Calculations on ordered Na0.5Li0.5BBr4 in Amm2 with DFT (LDA) (remark: doubtful: it includes the strain energy of another functional's geometry) yield a formation energy per atom of -1.06 eV/atom. Calculations on TiSiO4 (titanium orthosilicate) in P-3m1 (at 2 GPa) with DFT (r2SCAN) yield a computed bandgap of 3.76 eV. With DFT (PBE), we obtain for Hf2Zr2NbN5 in I4/mmm (-1% biaxial strain in the (110) plane) an εzz (z normal to the (110) plane) of 0.360 %. With PET-MAD-S 1.6+D3(BJ) (machine-learned potential), we obtain for ordered Hf0.25Zr0.75O2 in Pmm2 (+1.6% biaxial strain in the (100) plane, other dimensions held) an energy relative to the unstrained structure of 7.128 meV per atom and a mean biaxial stress (tension positive) of 6.050 GPa. With DFT (PBE), we obtain for ScIn3O6 in R32 (R32 order with 38% unlike pairs) an energy relative to the R3 ordering of -0.575 meV per atom. Calculations on Cs2KCoO3 in P2_1/c with PBE+U yield a highest spin magnetic moment among all atomic sites of 2.920 μB. Calculations on ZrSiC2 in P3m1 with DFT (PBEsol) yield a computed bandgap of 0.16 eV. With DFT (PBE), we obtain for ordered Hg0.25Cd0.25Zn0.5O in P3m1 a formation energy per atom of -0.96 eV/atom.